Computed values

compound & case & method & remark & electron affinity (vertical) [eV] & AEA [eV] & anion VDE [eV] \\
\hline
gaseous AlFCl2 & name: dichlorofluoroaluminium & ωB97M-V//ωB97X-D3(BJ) & not checked against measurements & 0.06 & 1.12 & 2.35 \\